Simulation summary

[r2SCAN meta-GGA] AgAlO2 (Pna21), +1% uniaxial strain along [010]: median optical transition energy E_med = 8.397 eV, strain energy = 0.378 meV per atom, uniaxial normal stress (compression negative) = 1.017 GPa
[rVV10] RuN3O3Br (P63mc): lowest ω_opt(Γ) (< 0 if imaginary) = 31.05 cm⁻¹